1. Al2Ti5N3 in R-3m: r2SCAN meta-GGA calculated band gap 0.0 eV
2. SrMg$_5$Sn$_2$ in Immm, No. 71: r2SCAN meta-GGA calculated band gap 0.0 eV
3. Ca₃AsBr₃ in Pm3̄m, cubic: HSE06 hybrid DFT calculated band gap 2.5 eV
4. Sc$_2$Si$_2$O$_7$ in P2$_1$/c, No. 14: r2SCAN meta-GGA calculated band gap 5.2 eV